When O_i in an amorphous-HfO<sub>2</sub> stack bounded by W(110) electrodes, with 6.2 more O atoms per nm² (1.4 Å from the electrode's outer plane at interface 2, 8.8×10¹³ per cm²) is calculated with LAK (remark: one site in one model; not checked against measurements), the defect formation energy at the electrode Fermi level, referenced to O<sub>2</sub> molecules is -4.27 eV.
When La on Si's site in a stack of amorphous SiO2 between Ru(0001) electrodes with 1.1 more O per nm² (4.5 Å from the electrode's outer plane at interface 1, in the amorphous SiO2, at a site bonded to 4 O, 10.5×10¹³ per cm²) is calculated with DFT (r2SCAN) (remark: one site in one model; the defect moves or rebonds away from this site; includes another atom's leaving its site; includes a wider rearrangement of the stack; a lone defect's would differ; not checked against measurements), the formation energy at the electrode's Fermi level (against double hcp La and Si) is -2.17 eV.
When Al on Zr's site in a stack of orthorhombic Hf0.5Zr0.5O2 between W(001) electrodes (8.0 Å from the electrode's outer plane at interface 2, in the orthorhombic Hf0.5Zr0.5O2, at a site bonded to 7 O, 7.5×10¹³ per cm²) is calculated with LAK (remark: one site in one model; not checked against measurements), the formation energy at the electrode's Fermi level, against fcc Al and hcp Zr is 1.75 eV.
We ran LAK on N substituting for O in a stack of amorphous SiO<sub>2</sub> sandwiched between W(110) electrodes, with 1.8 nm⁻² of excess O (1.3 Å from the electrode's outer plane at interface 1, at a site bonded to 1 Si + 2 W, 8.8×10¹³ per cm²) (remark: one site in one model; not checked against measurements) and found that its formation energy with the electron reservoir at the electrode Fermi level and N<sub>2</sub> and O<sub>2</sub> molecules as the atomic reservoirs is 2.15 eV.
We ran LAK on O on N's site in a stack of monoclinic HfO2(010) between TiN(001) electrodes with 3.7 more O per nm² (4.2 Å inside the electrode from interface 1, at a site bonded to 6 Ti, 9.4×10¹³ per cm²) (remark: one site in one model; not checked against measurements) and found that its formation energy with the electron reservoir at the electrode Fermi level and O<sub>2</sub> and N<sub>2</sub> molecules as the atomic reservoirs is -1.65 eV.
We ran DFT (r2SCAN) on Ti in place of Hf in the TiN(111)/Hf<sub>0.5</sub>Zr<sub>0.5</sub>O<sub>2</sub> (orthorhombic)/TiN(111) heterostructure with a surplus of 5.6 O per nm² (7.7 Å from the electrode's outer plane at interface 1, in the orthorhombic Hf0.5Zr0.5O2, at a site bonded to 7 O, 6.3×10¹³ per cm²) (remark: one site in one model; not checked against measurements) and found that its formation energy at the electrode's Fermi level (against hcp Ti and hcp Hf) is 0.92 eV.
We ran hybrid DFT (HSE06) on an O vacancy in an Mo(110)/monoclinic HfO<sub>2</sub>(010)/Mo(110) stack (1.6 Å from the electrode's outer plane at interface 1, at a site bonded to 2 Hf + 2 Mo, 9.4×10¹³ per cm²) (remark: one site in one model; not checked against measurements) and found that its defect formation energy at the electrode Fermi level, referenced to O<sub>2</sub> molecules is 4.55 eV, its energy to transfer this site's O into an inner interstitial site of the electrode (negative if energetically favourable) is 4.07 eV and its relocation energy of oxygen from this site to the nearest interface (negative if favorable) is 0.14 eV.
We ran DFT (r2SCAN) on the Cl_O substitutional defect in the Pt(111)/m-HfO<sub>2</sub>(010)/Pt(111) heterostructure (2.1 Å from the electrode's outer plane at interface 1, at a site bonded to 2 Hf + 1 Pt, 9.4×10¹³ per cm²) (remark: one site in one model; not checked against measurements) and found that its formation energy with the electron reservoir at the electrode Fermi level and Cl<sub>2</sub> and O<sub>2</sub> molecules as the atomic reservoirs is 1.50 eV.
We ran DFT (PBEsol) on an N vacancy in a stack of amorphous Al<sub>2</sub>O<sub>3</sub> sandwiched between TiN(001) electrodes (in the electrode's outer plane at interface 1, at a site bonded to 1 Al + 5 Ti, 8.6×10¹³ per cm²) (remark: one site in one model; not checked against measurements) and found that its defect formation energy at the electrode Fermi level, referenced to N<sub>2</sub> molecules is 3.41 eV.
When F in place of O in a stack of (001) monoclinic HfO<sub>2</sub> between (001) Ti<sub>3</sub>AlC electrodes (2.7 Å from the electrode's outer plane at interface 1, at a site bonded to 2 Hf + 1 Ti, 7.5×10¹³ per cm²) is calculated with hybrid DFT (HSE06) (remark: one site in one model; the defect moves or rebonds away from this site; run without spin; not checked against measurements), the formation energy with the electron reservoir at the electrode Fermi level and F<sub>2</sub> and O<sub>2</sub> molecules as the atomic reservoirs is 0.69 eV.
We ran hybrid DFT (HSE06) on Al on Ru's site in a stack of amorphous HfO2 between Ru(0001) electrodes (in the electrode's outer plane at interface 1, at a site bonded to 1 Hf + 9 Ru, 10.5×10¹³ per cm²) (remark: one site in one model; run without spin; a hybrid's energy for a metal is a doubtful reference; not checked against measurements) and found that its formation energy at the electrode's Fermi level, against fcc Al and hcp Ru is -1.43 eV.
When an O vacancy in a stack of amorphous HfO2 and amorphous SiO2 between TiN(001) electrodes with 1.7 more O per nm² (4.1 Å from the electrode's outer plane at interface 2 (with the amorphous SiO2), in the amorphous SiO2, at a site bonded to 2 Si, 8.6×10¹³ per cm²) is calculated with hybrid DFT (HSE06) (remark: one site in one model; not checked against measurements), the defect formation energy at the electrode Fermi level, referenced to O<sub>2</sub> molecules is 5.64 eV, the energy to transfer this site's O into an inner interstitial site of the electrode (negative if energetically favourable) is 7.27 eV, the O scavenging energy, site to pre-existing electrode N vacancy (negative if favorable) is 1.66 eV and the relocation energy of oxygen from this site to the nearest interface (negative if favorable) is 3.24 eV.
When H on O's site in a stack of amorphous Al2O3 between Mo(110) electrodes with 6.2 more O per nm² (9.1 Å from the electrode's outer plane at interface 1, in the amorphous Al2O3, at a site bonded to 3 Al, 8.9×10¹³ per cm²) is calculated with hybrid DFT (HSE06) (remark: one site in one model; includes a wider rearrangement of the stack; a lone defect's would differ; not checked against measurements), the formation energy with the electron reservoir at the electrode Fermi level and H<sub>2</sub> and O<sub>2</sub> molecules as the atomic reservoirs is 5.93 eV.
When interstitial nitrogen in an a-HfO<sub>2</sub> stack contacted on both sides by TaN(001) electrodes (2.1 Å from the electrode's outer plane at interface 1, 8.0×10¹³ per cm²) is calculated with hybrid DFT (HSE06) (remark: one site in one model; not checked against measurements), the defect formation energy at the electrode Fermi level, referenced to N<sub>2</sub> molecules is -2.75 eV.
We ran LAK on H on O's site in a stack of monoclinic ZrO2(010) between TiN(001) electrodes (1.8 Å from the electrode's outer plane at interface 1, at a site bonded to 1 Ti + 2 Zr, 9.2×10¹³ per cm²) (remark: one site in one model; not checked against measurements) and found that its formation energy with the electron reservoir at the electrode Fermi level and H<sub>2</sub> and O<sub>2</sub> molecules as the atomic reservoirs is 5.07 eV.
We ran DFT (PBEsol) on interstitial oxygen in an a-Ta<sub>2</sub>O<sub>5</sub> stack contacted on both sides by TiN(001) electrodes (2.2 Å inside the electrode from interface 1, 8.6×10¹³ per cm²) (remark: one site in one model; the defect moves or rebonds away from this site; not checked against measurements) and found that its defect formation energy at the electrode Fermi level, referenced to O<sub>2</sub> molecules is 0.43 eV.